First-principles data

Within DFT-r2SCAN, CsGaH2 (Cmcm) is found to have a density of 3.769 g/cm³, a mean distance to the nearest neighbour of 1.976 Å, a lattice constant a of 6.083 Å, a lattice constant b of 12.63 Å, a lattice constant c of 4.692 Å and a mean distance from the Cs site to its 6 nearest neighbours of 3.014 Å.
HfGe (Cmcm) was studied in DFT-r2SCAN, where its density equals 11.51 g/cm³, its mean distance to the nearest neighbour equals 2.659 Å, its lattice constant a equals 3.750 Å, its lattice constant b equals 10.03 Å, its lattice constant c equals 3.851 Å and its shortest distance from Hf to another atom equals 2.687 Å.
HgPbF6 (R-3) was studied in DFT-PBEsol, where its density equals 6.493 g/cm³, its mean distance to the nearest neighbour equals 2.115 Å, its lattice constant a equals 5.468 Å, its lattice constant c equals 15.46 Å and its mean distance from the Pb site to its 6 nearest neighbours equals 2.091 Å.
Sn3Si2 (I4_1/amd) was studied in DFT-r2SCAN, where its density equals 4.795 g/cm³, its mean distance to the nearest neighbour equals 2.593 Å, its lattice constant a equals 4.303 Å, its lattice constant c equals 30.85 Å and its mean distance from the Sn site to its 4 nearest neighbours equals 2.721 Å.
Ba2TiGeO6 (Fm-3m) was studied in DFT-PBEsol, where its density equals 6.702 g/cm³, its mean distance to the nearest neighbour equals 2.117 Å, its lattice constant a equals 7.866 Å and its mean distance from the Ba site to its 12 nearest neighbours equals 2.781 Å.
RbMgTeI (P3m1) was studied in DFT-r2SCAN, where its density equals 3.744 g/cm³, its mean distance to the nearest neighbour equals 2.974 Å, its lattice constant a equals 4.648 Å, its lattice constant c equals 8.636 Å and its mean distance from the Rb site to its 6 nearest neighbours equals 3.643 Å.
Ga3Al2N4As (R3m) was studied in DFT-r2SCAN, where its density equals 4.814 g/cm³, its mean distance to the nearest neighbour equals 1.963 Å, its lattice constant a equals 3.095 Å, its lattice constant c equals 49.14 Å and its mean distance from the As site to its 4 nearest neighbours equals 2.944 Å.
NaLuSe2 (R-3m) was studied in DFT-PBEsol, where its density equals 6.162 g/cm³, its mean distance to the nearest neighbour equals 2.840 Å, its lattice constant a equals 4.007 Å, its lattice constant c equals 20.70 Å and its mean distance from the Lu site to its 6 nearest neighbours equals 2.792 Å.
RbZnSbI6 (P312) was studied in DFT-r2SCAN, where its density equals 4.193 g/cm³, its mean distance to the nearest neighbour equals 2.974 Å, its lattice constant a equals 7.598 Å, its lattice constant c equals 8.191 Å and its mean distance from the Zn site to its 6 nearest neighbours equals 2.864 Å.
Within DFT-r2SCAN, CoNi2Cu (P4/mmm) is found to have a density of 9.251 g/cm³, a mean distance to the nearest neighbour of 2.453 Å, a lattice constant a of 2.483 Å, a lattice constant c of 6.982 Å and a mean distance from the Ni site to its 12 nearest neighbours of 2.478 Å.
Within DFT-r2SCAN, BaIrRh (Imma) is found to have a density of 11.79 g/cm³, a mean distance to the nearest neighbour of 2.882 Å, a lattice constant a of 5.336 Å, a lattice constant b of 5.702 Å, a lattice constant c of 8.008 Å and a mean distance from the Ba site to its 16 nearest neighbours of 3.301 Å.
Within DFT-r2SCAN, Zr2NbSi2 (P4/mbm) is found to have a density of 6.202 g/cm³, a mean distance to the nearest neighbour of 2.594 Å, a lattice constant a of 6.884 Å, a lattice constant c of 3.747 Å and a mean distance from the Nb site to its 4 nearest neighbours of 2.724 Å.